PBEsol predicts that NbP₂Ta (Pc) (biaxially strained by -0.75% in the (001) plane) has a strain energy of 2.466 meV per atom and a half-trace of the in-plane stress tensor (compression negative) of -3.213 GPa.
rigid-ion Morse (force field) predicts that ZrO2 (Pca21) (+3% uniaxial strain along [010]) has a strain energy of 12.95 meV per atom and a tension-positive uniaxial stress of 12.23 GPa.
MACE-MPA-0 (machine-learned potential) gives Li8HfO6 (R-3) (-0.8% biaxial strain in the (0001) plane) a strain energy of 0.786 meV per atom and a half-trace of the in-plane stress tensor (compression negative) of -1.750 GPa.
MACE-MPA-0 (machine-learned potential) predicts that AlGaO₃ (R3c) (biaxially strained by +0.8% in the (0001) plane) has a strain energy of 1.811 meV per atom and a half-trace of the in-plane stress tensor (compression negative) of 3.852 GPa.
PET-OMat-S (machine-learned potential) gives AsAuCa (P6₃/mmc) (biaxially strained by +2% in the (101̄0) plane) a strain energy of 5.090 meV per atom and a half-trace of the in-plane stress tensor (compression negative) of 1.699 GPa.
r2SCAN predicts that Ge₅N₈Si (Pm) (uniaxial strain ∥ [001]: -0.75%) has a strain energy of 0.573 meV per atom and a tension-positive uniaxial stress of -1.772 GPa.
PBEsol+U gives tetragonal BaO₃Ti (+1% (001) biaxial strain, out-of-plane dimension fixed) a strain energy of 3.011 meV per atom and a half-trace of the in-plane stress tensor (compression negative) of 3.837 GPa.
PET-OMat-S (machine-learned potential) predicts that FeLi₂O₃ (C2/m) (biaxially strained by +1% in the (001) plane) has a strain energy of 1.501 meV per atom and a half-trace of the in-plane stress tensor (compression negative) of 2.638 GPa.